DFT results

SnSi$_{2}$Ge$_{3}$ in P3m1 | r²SCAN (remark: without LO-TO splitting) | highest phonon wavenumber at q = 0 (without LO–TO splitting): 401 cm^-1